[PBEsol] tetragonal Ta4MoW5 (space group P4/mmm): C33 = 439.4 GPa, C44 = 94.03 GPa, Voigt-Reuss-Hill Poisson ratio ν_VRH = 0.332, polycrystalline longitudinal elastic wave velocity vl = 4.807 km/s, shear sound speed (polycrystalline) = 2.412 km/s, θD from elastic constants = 317.7 K
[HSE06] tetragonal HfCuSn (space group P4/nmm): C33 = 159.9 GPa, C44 = 50.03 GPa, Voigt-Reuss-Hill Poisson ratio ν_VRH = 0.312, polycrystalline longitudinal elastic wave velocity vl = 4.204 km/s, shear sound speed (polycrystalline) = 2.197 km/s, θD from elastic constants = 275.2 K
[PET-OMat-S+D3(BJ) (machine-learned potential)] monoclinic W2MoS6 (space group Cm), +2.4% biaxial strain parallel to (001): min. optical phonon freq. at Γ (imag. as negative) = 109.5 1/cm
[HSE06] In3SbSe2 (space group I4/mmm), +0.8% uniaxial strain along [110]: average volume per atom = 26.2 Å³ per atom